Computed values

Ti3Mo2Cu [P4/mmm] by HSE06 hybrid DFT -> theoretical energy band gap 0.00 eV
SrLaAuGa [F-43m], same cell size and shape as CaLaAuGa by PET-OMat-S (machine-learned potential) -> wavenumber of the lowest-lying optical phonon at the Brillouin zone centre (negative if imaginary) 68.40 1/cm